Simulation summary

compound	functional	remark	result
TiGa3/6H-SiC (000-1) interface	r²SCAN with HSE06 band edges	this method failed its lab check	electron barrier 1.02 eV; hole barrier 1.89 eV
LiPd (10-11) on top of YIr2 (111)	r²SCAN+rVV10	-	work of separation 3.33 J/m²; shortest distance across 2.55 Å